Computed values

## VSn2TaTe7Se [Pm]
r2SCAN+rVV10 results
density of electronic states g(E) within roughly 0.4 eV on either side of the Fermi level: 0.465 states/eV per atom

## CaMg2Hf9O3 [No. 164]
DFT-PBEsol results
density of electronic states g(E) within roughly 0.4 eV on either side of the Fermi level: 0.715 states/eV per atom

## Pd9NiAg2 [P4/mmm], -1% biaxial strain in the (001) plane
DFT-r2SCAN results
density of electronic states g(E) within roughly 0.4 eV on either side of the Fermi level: 1.038 states/eV per atom
spin polarization near the Fermi level: -31.36 %

## Cu5Pt7 [P3m1], on the lattice of Cu5Co7
BLYP results
density of electronic states g(E) within roughly 0.4 eV on either side of the Fermi level: 0.539 states/eV per atom

## Nb6Cr5Ni [Immm]
r2SCAN+SOC results
density of electronic states g(E) within roughly 0.4 eV on either side of the Fermi level: 0.905 states/eV per atom

## U4Te3O4 [No. 139], under uniaxial strain of +4.5% in the [001] direction
DFT-HSE06 results
remark: doubtful
density of electronic states g(E) within roughly 0.4 eV on either side of the Fermi level: 0.475 states/eV per atom
spin polarization near the Fermi level: 97.49 %

## MnCo2Ni9 [No. 123]
DFT-PBEsol results
density of electronic states g(E) within roughly 0.4 eV on either side of the Fermi level: 1.244 states/eV per atom
spin polarization near the Fermi level: -55.66 %
Voigt–Reuss–Hill shear modulus: 108.9 GPa
Hill Young's modulus EH: 280.7 GPa
C11: 309.7 GPa
C12: 176.6 GPa

## MgNi3O4 [No. 223]
OFR2 results
density of electronic states g(E) within roughly 0.4 eV on either side of the Fermi level: 0.286 states/eV per atom

## LiMgSc8Au2Zn4 [No. 10]
DFT-PBEsol results
density of electronic states g(E) within roughly 0.4 eV on either side of the Fermi level: 0.904 states/eV per atom

## Ag3Cu3Pt [Cmcm]
DFT-PBEsol results
density of electronic states g(E) within roughly 0.4 eV on either side of the Fermi level: 0.297 states/eV per atom

## RhGe4 [No. 152]
DFT (LDA) results
remark: doubtful: the average over energy may be far from the value at the Fermi level itself, and can even change the other way
density of electronic states g(E) within roughly 0.4 eV on either side of the Fermi level: 0.272 states/eV per atom

## Ba6NiAu [P-31c]
DFT-HSE06 results
density of electronic states g(E) within roughly 0.4 eV on either side of the Fermi level: 0.762 states/eV per atom

## Sc3IrZn2 [No. 139], ε_biax = +2% in the (001) plane
BEEF-vdW results
density of electronic states g(E) within roughly 0.4 eV on either side of the Fermi level: 0.633 states/eV per atom

## Os2PO5 [No. 141], under uniaxial strain of -3% in the [001] direction
BLYP results
density of electronic states g(E) within roughly 0.4 eV on either side of the Fermi level: 0.144 states/eV per atom

## ZrSnPtSe3Te3 [No. 8], ε_biax = +2.4% in the (100) plane
SG4 results
density of electronic states g(E) within roughly 0.4 eV on either side of the Fermi level: 0.277 states/eV per atom

## B2Al4N5As [No. 156]
DFT-r2SCAN results
density of electronic states g(E) within roughly 0.4 eV on either side of the Fermi level: 0.073 states/eV per atom